Simulation summary

| Formula | Space group | Method | Remark | Energy of mixing from NbNi2Ga and HfNi2Ga in the Fm-3m structure [meV/atom] |
|---|---|---|---|---|
| Hf2NbNi6Ga3 | Immm | DFT-LDA | doubtful: it includes the strain energy of another functional's geometry | -4.336 |